First-principles data

With harmonic transition-state theory on r²SCAN+rVV10//rev-vdW-DF2, we obtain for the reaction Mo((CH3)3CN)2(N(CH3)2)2* → Mo((CH3)3CN)(N(CH3)2)2* + (CH3)3CN* on Mo(110) (remark: the same calculation in rev-vdW-DF2 missed its lab check on barriers) a log10 of the forward rate constant in s⁻¹ (200 °C) of 8.8, a log10 of the forward rate constant in s⁻¹ (300 °C) of 9.6, a log10 of the forward rate constant in s⁻¹ (400 °C) of 10.3, a log10 of the backward rate constant in s⁻¹ (300 °C, per site at unit coverages) of -7.7 and a log10 of the reaction probability per collision from the gas (300 °C) of 0.0.